Simulation summary

crystal & case & method & remark & relative phase energy E − E(rutile) [meV per formula unit] \\
\hline
TiO2 (α-PbO2 prototype, 8 f.u.) with 1 In-for-Ti and 1 V-for-Ti substitutions & most stable of the configurations tested, unstressed & LDA & the same calculation in r2SCAN+rVV10 missed its lab check; these methods wrongly put other TiO2 phases below rutile; the α-PbO2-type cell's phonons weren't tested & -56.9 \\
(Al, Cl) co-doped anatase TiO2 (1 Al_Ti + 1 Cl_O in 8 f.u.) & most stable of the configurations tested, unstressed & LDA & the same calculation in r2SCAN+rVV10 missed its lab check; these methods wrongly put other TiO2 phases below rutile & 26.7 \\
TiO2 (α-PbO2 prototype, 8 f.u.) with 4 Al-for-Ti and 4 Sb-for-Ti substitutions & most stable of the configurations tested, unstressed & LDA & the same calculation in r2SCAN+rVV10 missed its lab check; these methods wrongly put other TiO2 phases below rutile; the α-PbO2-type cell's phonons weren't tested & 1.5 \\
anatase-phase TiO2 with 1 Be substituted for Ti and 1 O atom removed in a cell of 8 formula units & most stable of the configurations tested, unstressed & HSE06 on r2SCAN+rVV10 geometries & the same calculation in r2SCAN+rVV10 missed its lab check; these methods wrongly put other TiO2 phases below rutile & -51.2 \\
α-PbO2-type TiO2 supercell (12 formula units) containing 2 Lu on the Ti sublattice and 1 oxygen vacancy & most stable of the configurations tested, unstressed & PBEsol & the same calculation in r2SCAN+rVV10 missed its lab check; the rutile cell can't hold a distortion that may lower it; the α-PbO2-type cell is partly reconstructed; these methods wrongly put other TiO2 phases below rutile; the α-PbO2-type cell's phonons weren't tested & -51.8 \\
In/P co-substituted anatase TiO2 with 1 In and 1 P on the Ti sublattice per 8 f.u. & most stable of the configurations tested, unstressed & HSE06 on r2SCAN+rVV10 geometries & the same calculation in r2SCAN+rVV10 missed its lab check; these methods wrongly put other TiO2 phases below rutile & -112.2 \\
brookite TiO2 with 1 Al for Ti and 1 P for Ti in 16 formula units & most stable of the configurations tested, unstressed & LDA & the same calculation in r2SCAN+rVV10 missed its lab check; the rutile cell can't hold a distortion that may lower it; these methods wrongly put other TiO2 phases below rutile; the brookite cell's phonons weren't tested & -42.0 \\
α-PbO2-type TiO2 supercell (16 formula units) containing 2 B on the Ti sublattice and 1 oxygen vacancy & most stable of the configurations tested, unstressed & r2SCAN+rVV10 & this method missed its lab check; these methods wrongly put other TiO2 phases below rutile; the α-PbO2-type cell's phonons weren't tested & 9.1 \\